First-principles data

We ran r²SCAN on cubic U2Co21B6 (Fm-3m) and found that its heat of formation is -0.18 eV/atom.

We ran r2SCAN+rVV10 on monoclinic TlSr2PuBr8 (P2/m) and found that its heat of formation is -1.95 eV/atom.

We ran r²SCAN on rhombohedral Ba2Pd6BSb (R-3m) and found that its heat of formation is -0.62 eV/atom.

When SrCaMg (I4mm) is calculated with r²SCAN, the heat of formation is -0.03 eV/atom.

We ran r2SCAN+rVV10 on vacancy-ordered double perovskite Tl2ZrCl6 (Fm-3m) and found that its heat of formation is -1.82 eV/atom.

We ran r²SCAN on cubic RhIrZnGa (F-43m) and found that its heat of formation is -0.55 eV/atom.

When monoclinic C3H3N5O4 (P2_1/c) is calculated with r2SCAN+rVV10, the heat of formation is -0.08 eV/atom.

When tetragonal Y2CoNi3P4 (P-4m2) is calculated with r²SCAN, the heat of formation is -1.04 eV/atom.

When YPt2Ge2 (C2/m) is calculated with r²SCAN, the heat of formation is -0.91 eV/atom.

When YRh2Ge2 (I4/mmm) is calculated with r²SCAN, the heat of formation is -0.96 eV/atom.

We ran r²SCAN on monoclinic Np2Tc3Ge4 (P2_1/c) and found that its heat of formation is -0.49 eV/atom.

When monoclinic SrGeOsO6 (C2) is calculated with r²SCAN, the heat of formation is -1.88 eV/atom.

We ran r²SCAN on tetragonal La2Ni3ZnP4 (P-4m2) and found that its heat of formation is -0.99 eV/atom.

When cubic Sc3Zn3C (Fd-3m) is calculated with r²SCAN, the heat of formation is -0.56 eV/atom.

We ran r²SCAN on monoclinic Rh3Pt7 (C2/m) and found that its heat of formation is -0.02 eV/atom.

When orthorhombic Sr2PaH8 (Immm) is calculated with r²SCAN, the heat of formation is -0.54 eV/atom.

We ran r²SCAN on Mg3Hf2Zr2 (Cmmm) and found that its heat of formation is 0.05 eV/atom.

When triclinic Fe3S4 (P-1) is calculated with r²SCAN, the heat of formation is -0.43 eV/atom.

We ran r²SCAN on Ca2Pd5InAl2 (P4/mbm) and found that its heat of formation is -0.76 eV/atom.

When rhombohedral Ba3Pt2 (R-3c) is calculated with r²SCAN, the heat of formation is -0.75 eV/atom.

When CuCr4Se8 (F-43m) is calculated with r²SCAN, the heat of formation is -0.68 eV/atom.

We ran r2SCAN+U on monoclinic CdIn2UCl8 (P2/m) and found that its heat of formation is -1.49 eV/atom.

As measured, CuSeO3·2H2O (P212121) has a formation enthalpy of -0.94089 eV/atom (single crystal, 298.15 K, reaction calorimetry). When chalcomenite (CuSeO3·2H2O) is calculated with r²SCAN, the heat of formation is -0.94 eV/atom.

When Ba2Pd4Zn3Ga (P-4m2) is calculated with r²SCAN, the heat of formation is -0.58 eV/atom.